First-principles data

formula & symmetry & system & functional & remark & energy of substitution [eV] \\
\hline
Ag$_2$S (disilver sulfide) & Cmcm & Cu atom occupying an Ag lattice site (6-fold site), 1/16 substitution & GGA-PBEsol & - & -0.06 \\
Mo$_2$W$_4$VTa & P-4m2 & Nb atom occupying a Ta lattice site, 1/4 substitution & r²SCAN & - & 0.13 \\
HfCuZn & P31m & Mg substituting for Zn, 1 in 9 & SCAN+rVV10 & doubtful: it includes the strain energy of another functional's geometry & 0.75 \\
anti-bixbyite trimagnesium dinitride & - & Ge atom occupying a Mg lattice site, 1/24 substitution & HSE & - & 3.40 \\
SnTe$_2$ (tin ditelluride) & P6$_3$mc & Sb atom occupying a Te lattice site (site 1 of 2), 1/16 substitution & optB88-vdW & - & -0.18 \\
Sn$_2$Nb$_2$S$_7$Se & P3m1 & Bi atom occupying a Nb lattice site (next to 3 S and 3 Se), 1/6 substitution & BEEF-vdW & doubtful: it includes the strain energy of another functional's geometry & 2.56 \\
La$_5$Si$_3$O & Fmmm & Ga atom occupying a Si lattice site (9-fold site), 1/12 substitution & GGA-PBEsol & - & 0.52 \\
Ti4Ga2CN & P-3m1 & Pb substituting for Ti (next to 3 C), 1 in 16 & DFT-LDA & doubtful: it includes the strain energy of another functional's geometry & 5.34 \\
β-Ti3Au & Pm-3n & Mn substituting for Ti, 1 in 24 & r²SCAN & doubtful: the cells may be in different spin or electronic states, so their differences needn't come from the stated change & 0.03 \\
Co$_2$Ta & Fd-3m & Re atom occupying a Co lattice site, 1/16 substitution & optB88-vdW & doubtful: it includes the strain energy of another functional's geometry & 0.27 \\
TiScMgS$_4$ & Imma & Sn atom occupying a Ti lattice site, 1/4 substitution & PET-OMat-S (machine-learned potential) & - & 2.27 \\
GaRhRuTa & I-4m2 & Zn atom occupying a Ga lattice site, 1/8 substitution & r²SCAN & - & 0.29 \\
Al2BP2As & P3m1 & Pb substituting for Al (site 4 of 4), 1 in 16 & r²SCAN+rVV10 & - & 3.10 \\
CuAu-ordered copper indium disulfide & P-4m2 & Ir atom occupying an In lattice site, 1/8 substitution & r²SCAN+rVV10 & - & 2.88 \\
TaCo2Al & Fm-3m & Ru substituting for Co, 1 in 16 & GGA-PBEsol & - & -0.11 \\
2H-stannic sulfide & P-3m1 & Ta atom occupying a Sn lattice site, 1/9 substitution & HSE06+D3(BJ) & doubtful: it includes the strain energy of another functional's geometry & -0.81 \\
D03 Fe3Ga & Fm-3m & Sc substituting for Fe (next to 8 Fe), 1 in 24 & SevenNet-l3i5 (machine-learned potential) & - & 0.35 \\
HgMgS$_2$ & P1 & Cd atom occupying a Mg lattice site (site 1 of 2), 1/8 substitution & HSE & - & 1.58 \\
SnSb11 & P3m1 & Ga substituting for Sn, 1 in 4 & GGA-PBEsol & - & 0.32 \\
C49 titanium disilicide & - & Ag atom occupying a Si lattice site (12-fold site), 1/20 substitution & GGA-PBEsol & - & 1.33 \\
Al$_3$GaSb$_4$ & I-42m & Te atom occupying a Sb lattice site, 1/20 substitution & HSE & doubtful: it includes the strain energy of another functional's geometry & 0.52 \\
Sn$_2$GeSi & Pm & Al atom occupying a Sn lattice site (site 4 of 6), 1/12 substitution & r²SCAN+D3(BJ) & - & 0.14 \\
Sc$_5$Si$_3$ & P6$_3$/mcm & Ge atom occupying a Sc lattice site (8-fold site), 1/20 substitution & r²SCAN & - & 2.04 \\
Sc$_4$NS & C2/m & C atom occupying a S lattice site, 1/6 substitution & MACE-MPA-0 (machine-learned potential) & - & 2.21 \\
ZnCdO$_2$ & I-42d & Cu atom occupying a Zn lattice site, 1/8 substitution & HSE & doubtful: it includes the strain energy of another functional's geometry & 2.45 \\
Y2Sc2GaN5 & R3m & Zr substituting for Sc (site 2 of 2), 1 in 6 & r²SCAN & - & -0.13 \\
RuScSi & P-62m & Ga atom occupying a Si lattice site (9-fold site), 1/9 substitution & rMS-RPBEl & doubtful: it includes the strain energy of another functional's geometry & 0.44 \\
HfZrSn & P4/nmm & Pb substituting for Sn, 1 in 8 & PET-MAD-S 1.6 (machine-learned potential) & - & 0.70 \\
Sr2AgGa & Amm2 & K substituting for Sr (next to 4 Ag and 3 Ga), 1 in 12 & PET-OMat-S (machine-learned potential) & - & 0.77 \\
Be3Nb & R-3m & V substituting for Nb (16-fold site), 1 in 12 & LAK & doubtful: it includes the strain energy of another functional's geometry & 0.08 \\
Cs$_2$Ge$_3$Te$_5$ & C2/m & Ba atom occupying a Cs lattice site, 1/6 substitution & r²SCAN & - & -1.37 \\
In$_2$Sc$_3$Y$_2$N$_7$ & R3m & Zr atom occupying a Sc lattice site (site 3 of 3), 1/9 substitution & optB88-vdW & doubtful: it includes the strain energy of another functional's geometry & 0.17 \\